DFT results

1. ErCo₄B [P6/mmm]: r2SCAN absorption of a small sphere in water (400 to 700 nm) 15 μm²/μm³, absorption of a small sphere in water (700 to 1350 nm) 4.1 μm²/μm³
2. Sr₂MgZn₄Ge₃ [P4̄m2]: r2SCAN absorption of a small sphere in water (400 to 700 nm) 11 μm²/μm³, absorption of a small sphere in water (700 to 1350 nm) 5.7 μm²/μm³
3. MoNi₁₂Ge₃ [P4/mmm]: r2SCAN absorption of a small sphere in water (400 to 700 nm) 13 μm²/μm³, absorption of a small sphere in water (700 to 1350 nm) 2.5 μm²/μm³
4. LaAsTe [P4/nmm]: r²SCAN+rVV10 absorption of a small sphere in water (400 to 700 nm) 18 μm²/μm³, absorption of a small sphere in water (700 to 1350 nm) 9.2 μm²/μm³